Crystal, Symmetry, Case, Theory, Calculated energy gap [eV], measured
rhombohedral Bi2Te3, -, -, r2SCAN+D3(BJ), 0.68, band gap 0.13 eV (298 K)
GeSi3, R3m, "+2.4% equibiaxial strain in (0001), other strain components zero", PBE0, 1.69, -